monoclinic Ag5Au (space group #6); r²SCAN; DOS within ~0.4 eV of E_F 0.274 states/eV per atom
orthorhombic Cu5Pd(100) surface (space group #65), t_film = 5.5 Å; r²SCAN; electron work function 4.70 eV